Computed values

[DFT-r2SCAN] InGaZnO4 (amorphous, quench rate = 270 K/ps), O atom (bonded to 1 In, 1 Ga and 1 Zn; to 1 In, 1 Ga and 2 Zn without the defect; 2.76 Å from the defect) at an O vacancy (charge 0; the missing O was bonded to 3 In and 1 Ga; nearest metals In at 1.5 Å, In at 2.1 Å, In at 2.4 Å, Ga at 2.8 Å and In at 3.7 Å) (remark: not checked against measurements; a learned potential made the glass; with the core hole its sign may differ): initial-state O 1s binding-energy shift (relative to its element's mean in the defect-free film) = 0.07 eV, initial-state O 1s binding-energy shift (relative to the same atom without the defect) = -0.17 eV